Calculated properties

r2SCAN meta-GGA predicts that a neutral O-site vacancy in orthorhombic BeO2Zn [Pna21, No. 33] (at the O-rich extreme) has a formation energy of 5.29 eV. r²SCAN+rVV10 gives the monoclinic NpSe3(001) surface [P21/m, No. 11] a work function Φ of 5.45 eV. HSE06 hybrid DFT gives PrVO3 [Pnma] a ρ_calc of 6.67 g/cm³ and a formation energy ΔE_cp relative to the most competing phases of -99 meV atom⁻¹. In experiments on it, the density is 6.759 g/cm³ (perovskite, from unit-cell volume). r2SCAN meta-GGA gives rutile CrO2 [P42/mnm] a calculated bandgap energy of 0.00 eV. r2SCAN meta-GGA gives a neutral O vacancy in Cu2InO4 [I41/a] a ΔM_tot per vacancy of 0.00 μB. rev-vdW-DF2 predicts that triclinic LaPTe4 [P-1, No. 2] has a ΔE_f of -0.52 eV atom⁻¹. r²SCAN+rVV10 gives the orthorhombic AgInS4Sn(211) surface [Imma, No. 74] a γ_surf of 0.61 J/m^2. an optimally tuned hybrid with spin-orbit coupling gives marcasite-type RuP2 [Pnnm] a calculated bandgap energy of 0.79 eV. In the lab, RuP2 (Pnnm) shows an optical gap of 0.8 eV (single crystal, 298 K, contains 0.85 wt% Sn from flux, optical absorption edge). a learned potential, on slabs that it relaxed and DFT didn't gives hexagonal GaHfPt [P-62c, No. 190] an average surface energy of the equilibrium crystal shape from slabs relaxed with a machine-learned potential rather than DFT of 2.20 J/m^2, a fractional contribution of the dominant facet family to the Wulff surface area, using MLFF-relaxed rather than DFT-relaxed slabs of 45 %, an equilibrium morphology flatness from MLFF-optimised slabs without DFT re-optimisation of 1.12, a Wulff shape elongation (MLIP-relaxed slabs, no DFT relaxation) of 1 and an ECS sphericity from MLFF-relaxed slabs without DFT relaxation of 0.97. r²SCAN+rVV10 predicts that rhombohedral Bi2PbSe4 [R-3m, No. 166] has a sliding energy barrier of 2.67 meV/Å^2. r²SCAN+rVV10 gives orthorhombic K2SnTe3 [Cmce, No. 64] a ΔE_f of -0.84 eV atom⁻¹. r2SCAN meta-GGA predicts that tetragonal CoNiSi4 [P4/mmm, No. 123] has a ρ_calc of 5.03 g/cm³, a formation energy ΔE_cp relative to the most competing phases of -27 meV atom⁻¹, an energy of cohesion of 5.10 eV atom⁻¹ and a DOS(E_F) of 0.17 per eV per atom. r²SCAN+rVV10 gives triclinic Br48Er7LaNa24 [P-1, No. 2] a ρ_calc of 4.14 g/cm³ and a formation energy ΔE_cp relative to the most competing phases of 14 meV atom⁻¹. r2SCAN meta-GGA gives a neutral O vacancy in scheelite-type ScVO4 [I41/a] (O-rich) a formation energy of 3.87 eV. r2SCAN meta-GGA predicts that the orthorhombic Mg11O36SnZn24(100) surface [Fmm2, No. 42] has a γ_surf of 1.07 J/m^2. r²SCAN+rVV10 gives monoclinic CaEuN2 [C2/m, No. 12] a ΔE_f of -1.02 eV atom⁻¹. r2SCAN meta-GGA predicts that the hexagonal Hg3Pd2Sc3(11-21) surface [P-62m, No. 189] has a γ_surf of 1.12 J/m^2. r2SCAN meta-GGA predicts that tetragonal Cd2CuInS4 [I-42m, No. 121] has a ρ_calc of 4.75 g/cm³, a formation energy ΔE_cp relative to the most competing phases of 11 meV atom⁻¹ and an energy of cohesion of 3.25 eV atom⁻¹. r2SCAN meta-GGA predicts that triclinic CuPd16Se31 [P1, No. 1] has a K_0 of 52 GPa. DFT (PBEsol) gives SrPdIn [Pnma] a calculated bandgap energy of 0.00 eV. r²SCAN+rVV10 predicts that a neutral O-site vacancy in wolframite indium tantalate [P2/c, No. 13] has a ΔM_tot per vacancy of 0.00 μB. r2SCAN meta-GGA gives NZP (sodium zirconium phosphate) a K_0 of 94 GPa. HSE06 with spin-orbit coupling where it matters, at 300 K gives germanium-III a HSE06 hole DOS mass of 1.59 m0. r2SCAN meta-GGA gives cubic Ge3Mg2O8 [P4332, No. 212] a ρ_calc of 4.66 g/cm³, a formation energy ΔE_cp relative to the most competing phases of 42 meV atom⁻¹ and an energy of cohesion of 5.06 eV atom⁻¹.